Crystal, Case, Method, Remark, Result
"dried a-SiO2 with strained, exposed Si atoms and 1.4 free OH groups per nm²", "Cl atom (in AlCl2; bonded to Al; accepting an H bond from O) of reacted AlCl3 (split into AlCl2 (on O) and Cl (on Si)), adsorbed at a surface density of 0.69 × 10¹⁴ per cm²", r2SCAN ΔSCF on r2SCAN+rVV10 geometries, "not checked against measurements; one small patch, and a learned potential made the glass; the surface is metastable, as it has a lower form; other products may be lower", Cl 2p3/2 binding energy shift relative to Cl bonded to Al in gas-phase AlCl3 -1.30 eV; initial-state term of ΔE_B(Cl 2p3/2) relative to Cl attached to Al in AlCl3 gas -0.51 eV; screening term in ΔE_B(Cl 2p3/2) relative to Al-bound Cl in AlCl3(g) -0.79 eV
clean TiN(100) slab, "Cl atom (bonded to Ti of the surface) of adsorbed atomic Cl, adsorbed at a surface density of 0.86 × 10¹⁴ per cm²", RPBE ΔSCF on r2SCAN+rVV10 geometries, not checked against measurements, Cl 2p3/2 binding energy plus the adsorbate-free surface's work function minus the 2p3/2 binding energy of Cl bonded to H in gaseous HCl -6.65 eV